First-principles data

Q: What does hybrid DFT (HSE06) give for O_i defect in amorphous In-Ga oxide, cation ratio In:Ga = 1:1 (at a site where it rests at charge 0 as a peroxide ion, with O bonded to Ga at 1.89 Å, In at 2.21 Å, and O bonded to In at 2.15 Å, Ga at 2.27 Å, In at 2.37 Å) (remark: a learned potential made the glass; not checked against measurements, and a related check on crystals missed; the RPA puts such levels lower in energy; one site in one model)?
A: The (2-/0) charge transition level below the CBM is 1.21 eV.

Q: What does DD-PBE0 give for substitutional F on the O site in amorphous In-Ga-O (In:Ga = 1:5) (at an O site originally bonded to Ga at 1.84 Å, Ga at 1.87 Å, In at 2.09 Å) (remark: a learned potential made the glass; not checked against measurements; one site in one model; one of its charges may have a lower form; includes a lasting rearrangement of the glass)?
A: The (-/+) charge transition level below the CBM is -0.10 eV.

Task: estimate the hybrid DFT (HSE06) result for O_i in a-InGaZnO4 (at a site where it rests at charge 0 as a peroxide ion, with O bonded to Ga at 2.00 Å, Zn at 2.28 Å, and O bonded to Ga at 1.93 Å, Zn at 2.14 Å, In at 2.43 Å) (remark: a learned potential made the glass; not checked against measurements, and a related check on crystals missed; a single hole may be bound too weakly; one site in one model).
Answer: (-/0) charge transition level below the CBM 0.80 eV, (2-/-) charge transition level below the CBM 1.23 eV, (-/0) charge transition level above the VBM 1.56 eV and (2-/-) charge transition level above the VBM 1.13 eV

Q: What does HISS give for the V_O+H complex in a-GaZnO with Ga:Zn = 5:1 (mean over sites) (remark: a learned potential made the glass; not checked against measurements; at some sites another trap is over 1 eV lower)?
A: The depth of the ε(+1/-1) transition level below the CBM, after any downhill hop at each charge is 0.17 eV.